| crystal | system | method | surface energy [J m⁻²] |
|---|---|---|---|
| Ni3Sn-type UPt₃(101̄0) surface | 9.8 Å film | PET-OMat-S (machine-learned potential) | 1.6 |